| compound | space group | theory | volume [Å³ per atom] |
|---|---|---|---|
| NbO₁₀V₃ | Pm, #6 | HSE06+D3 | 12.0 |
| Cu₂HgSnTe₄ | Fmm2, #42 | r²SCAN | 30.3 |
| Bi₂HgSn₂ | P1̄, #2 | GGA-PBEsol | 28.3 |
| ordered In₀.₅Ga₀.₅BP₂ | P1, #1 | GGA-PBEsol | 16.3 |